crystal	symmetry	system	theory	remark	result
Ba15Zr4Ti12SnO48	#8	-	HSEsol	-	net moment 0.00 μB per atom
Th2OsI	#166	-	r2SCAN+rVV10	-	surface energy of the lowest termination of the easiest face 0.17 J/m²; work function of the lowest termination of the easiest face 4.64 eV
Nb4GaB	Cmcm	-	DFT-r2SCAN	-	energy of formation -0.37 eV per atom
wadsleyite (Mg2SiO4)	Imma	-	r2SCAN, with the LDA for the positron	-	positron lifetime in the perfect crystal 139 ps
CsLaMnSe3	#63	-	DFT-r2SCAN	-	volume 34.0 Å³ per atom
La8Ir24Ga15Al	Cmm2	-	DFT-r2SCAN	-	net moment 0.00 μB per atom
B19 MoIr	Pmma	dilute V solute	DFT (LDA)	-	heat of solution of V -0.45 eV; heat of solution of V at saturation 0.22 eV; change of volume by one atom of V -1.9 Å³
SF4	#19	-	r2SCAN+rVV10	-	net moment 0.00 μB per atom
Pd5InP	#123	(101) surface plane	DFT-r2SCAN	-	surface energy 1.47 J/m²
GaSnTe	R-3m	-	r2SCAN+rVV10	-	net moment 0.00 μB per atom
InGa2AlO6	#15	Mg interstitial (Mg_i)	a hydrogen-like model (on r2SCAN's band mass)	a hydrogen-like estimate	defect's donor level, below the conduction-band bottom 0.04 eV; defect's deepest level, from the nearer band edge 0.15 eV
NbMoB	#63	(061) surface plane	DFT-PBEsol	-	surface energy 3.47 J/m²